{"formula": "Ca₂FeIr₄Ge₃", "sg": "P4̄m2, #115", "xc": "r2SCAN", "DOS at the Fermi level (SOC included) [per eV per atom]": 0.37}
{"formula": "Ba₂LaWO₆", "sg": "C2/m, #12", "xc": "r²SCAN+U", "largest on-site spin moment (sphere-integrated) [Bohr magnetons]": 0.42}
{"formula": "CoIr", "sg": "I4₁/amd, #141", "xc": "r2SCAN", "mean atomic volume [Å³/atom]": 12.6}
{"formula": "CaTaVIr₂", "sg": "I4̄m2, #119", "xc": "r2SCAN", "unscreened plasma energy of the conduction electrons [eV]": 3.29, "lowest plasmon energy ħω_pl [eV]": 13.75, "absorptance averaged over the solar spectrum in the opaque limit [%]": 49, "visible light transmittance of a 10 nm film [%]": 30, "hyperbolic window width [eV]": 0.00, "average interband ε₂ between 800 and 2500 nm": 32}